Calculated properties

Compound & Symmetry & Method & Result \\
\hline
InGa$_{2}$N$_{3}$ & Cm, #8 & GGA-PBE & avg. distance from Ga to its 4 NNs 1.995 Å \\
ordered In$_{0.5}$Ga$_{0.3}$Al$_{0.2}$Sb & Pm, #6 & r2SCAN meta-GGA & avg. distance from Ga to its 4 NNs 2.684 Å; avg. distance from In to its 4 NNs 2.812 Å \\
ordered Al$_{0.75}$Ga$_{0.25}$P$_{0.25}$As$_{0.5}$Sb$_{0.25}$ & Cm, #8 & GGA-PBE & avg. distance from Ga to its 4 NNs 2.522 Å; avg. distance from Al to its 4 NNs 2.511 Å \\
Al$_{2}$Ga$_{4}$P$_{3}$As$_{3}$ & P1, #1 & GGA-PBEsol & avg. distance from Ga to its 4 NNs 2.405 Å \\
ordered Ga$_{0.75}$Al$_{0.25}$N & Pm, #6 & GGA-PBEsol & avg. distance from Ga to its 4 NNs 1.946 Å \\
ordered In$_{0.5}$Al$_{0.25}$Ga$_{0.25}$P$_{0.75}$As$_{0.25}$ & Cm, #8 & GGA-PBE & avg. distance from Ga to its 4 NNs 2.440 Å; avg. distance from Al to its 4 NNs 2.429 Å \\
ordered LuAl$_{0.5}$Ga$_{0.5}$O$_{3}$ & Cm, #8 & GGA-PBEsol & avg. distance from Ga to its 4 NNs 1.944 Å; avg. distance from Lu to its 4 NNs 2.160 Å \\
InGaAlN$_{3}$ & Cm, #8 & GGA-PBE & avg. distance from Ga to its 4 NNs 2.014 Å \\
In$_{2}$Ga$_{3}$AlAs$_{6}$ & Cm, #8 & GGA-PBEsol & avg. distance from Ga to its 4 NNs 2.472 Å \\
In4AlGaAs6 & Cm & GGA-PBEsol & avg. distance from Ga to its 4 NNs 2.471 Å; avg. distance from Al to its 4 NNs 2.472 Å \\
Sc3GaBAl3N8 & Pm & r2SCAN meta-GGA & avg. distance from Ga to its 4 NNs 1.927 Å; avg. distance from B to its 4 NNs 1.797 Å \\
MgGa$_{2}$SnN$_{4}$ & Pm, #6 & GGA-PBEsol & avg. distance from Ga to its 4 NNs 1.985 Å \\
GaAlS$_{3}$ & Cm, #8 & GGA-PBEsol & avg. distance from Ga to its 4 NNs 2.367 Å \\
Cd2AlGa3S8 & C2 & r2SCAN meta-GGA & avg. distance from Ga to its 4 NNs 2.285 Å; avg. distance from Al to its 4 NNs 2.257 Å \\
BaSrAlGa7 & Cm & GGA-PBE & avg. distance from Ga to its 4 NNs 2.675 Å; avg. distance from Al to its 4 NNs 2.687 Å \\
ordered Al$_{0.5}$Ga$_{0.5}$As & Cm, #8 & DFT-LDA & avg. distance from Ga to its 4 NNs 2.442 Å; avg. distance from Al to its 4 NNs 2.437 Å \\